Simulation summary

Ru2Al3 in I4/mmm, dissolved Pd, rich limits set by the pure elements or spontaneous vacancies, ignoring other compounds / optB86b-vdW on r2SCAN geometries (remark: the same calculation in r2SCAN missed its lab check; this route is in doubt) / equilibrium E$_{a}$ for Ru-vacancy-assisted diffusion from the ground-state site, Ru-rich 5.40 eV / equilibrium activation energy for diffusion by the Al vacancy mechanism, relative to its most stable site (Ru-rich limit) 3.43 eV / equilibrium activation energy for diffusion by the Ru vacancy mechanism, relative to its most stable site (Al-rich limit) 3.73 eV / equilibrium E$_{a}$ for Al-vacancy-assisted diffusion from the ground-state site, Al-rich 7.34 eV